compound  space group  case  functional  remark  result
Co  P6$_{3}$/mmc  cleavage fracture on a (0001) plane decorated with Mo_Co substitutional defects, 1 Mo per 4 primitive in-plane unit cells (planar density 4.78 × 10¹⁴ cm⁻²), electrically neutral cell, fracture plane between layers initially 1.98 Å apart  DFT-PBEsol  not checked against measurements  rigid ΔW$_{sep}$ per Mo atom (doped minus pure crystal) 0.17 eV; critical cleavage stress σ$_{c}$ for rigid separation 36.7 GPa; change in peak cohesive stress (σ$_{max}$ − σ$_{max}$,pure)/σ$_{max}$,pure 1.1 %
Cu  Fm$\bar{3}$m  cleavage fracture on a (111) plane decorated with Mo_Cu substitutional defects, 1 Mo per 4 primitive in-plane unit cells (planar density 4.52 × 10¹⁴ cm⁻²), electrically neutral cell, fracture plane between layers initially 2.06 Å apart  PBEsol on rescaled r2SCAN geometries  not checked against measurements; may be of another magnetic state  rigid ΔW$_{sep}$ per Mo atom (doped minus pure crystal) 0.25 eV; peak cohesive stress in unrelaxed cleavage, approximated by the stress at r2SCAN's peak-stress opening 25.3 GPa; relative shift of the maximum traction from the pure-crystal value, estimated at the opening of maximum traction in r2SCAN 6.7 %